Simulation summary

- monoclinic Ca₂Pd₂In (C2/c): r2SCAN+SOC (remark: doubtful: it includes the strain energy of another functional's geometry) formation enthalpy -0.8 eV atom⁻¹
- triclinic In₅Ga₂AsSb₆ (P1), neutral Sb-site vacancy (site 1 of 6), relative to the pure elements, supercell of 28 atoms: MACE-MPA-0+D3(BJ) (machine-learned potential) energy of formation 1.7 eV
- tetragonal RhIn₆ (P4/mmm), Zn substituting for In (site 1 of 3), Zn doping level: 2.78%: r2SCAN D(E) averaged from about 0.4 eV below to about 0.4 eV above E_F 0.400 states/eV per atom
- Heusler Co₂MnGa, Ni substituting for Ga, Ni doping level: 12.5%: PBEsol lattice parameter a 5.626 Å, mean dopant–neighbour distance over the 8 closest atoms 2.401 Å, volume change per atom -0.391 %
- rhombohedral Sc₃AlTe₆ (R3̄): HSE06 calculated electronic band gap 0.8 eV
- In3N2P (P3m1), neutral P vacancy (site 1 of 2), 36-atom cell: HSE12s D(E) averaged from about 0.4 eV below to about 0.4 eV above E_F 0.073 states/eV per atom
- orthorhombic VCr₃Fe₁₀ (Amm2): MACE-MPA-0 (machine-learned potential) K_0 167 GPa
- monoclinic HfNb₁₁ (C2/m), neutral Nb-site vacancy (site 3 of 5), cell size N_atoms = 36: r2SCAN+SOC D(E) averaged from about 0.4 eV below to about 0.4 eV above E_F 1.293 states/eV per atom
- tetragonal MgIn₁₂Sn₃ (P4/mmm), neutral Sn on the In site (site 4 of 5), relative to the pure elements, supercell of 32 atoms: PBEsol energy of formation 0.0 eV
- tetragonal HfTa₄N₄ (I4/m): PBEsol V/N 12 Å^3/atom
- monoclinic LaRh (P2₁/m): MACE-MPA-0 (machine-learned potential) K_0 77 GPa
- orthorhombic Ag₂SeO₄(001) slab (Fddd), 6.3 Å thick film: HSE06 electron affinity 4.8 eV